DFT results

compound & system & method & remark & result \\
\hline
Ge vacancy near the SiO$_2$/Si$_{0.75}$Ge$_{0.25}$(110) interface (Si$_{0.75}$Ge$_{0.25}$ strained to Si) & interface 1, 6.8 Å on the Si$_{0.75}$Ge$_{0.25}$ side, 1 Ge + 3 Si coordination at the site, E$_F$ = E$_V$ of Si$_{0.75}$Ge$_{0.25}$, vs. Ge & HISS & one site in one model; not checked against measurements & defect formation energy in charge state -2 5.80 eV \\
an O vacancy near the interface of amorphous Al2O3 on β-Ga2O3(-201) & 3.4 Å into the amorphous Al2O3 from interface 1, at a site bonded to 3 Al, Fermi level at the VBM of β-Ga2O3, against O2 molecules & r²SCAN & one site in one model; a lower structure may be missing; not checked against measurements & defect formation energy in charge state +2 -0.30 eV \\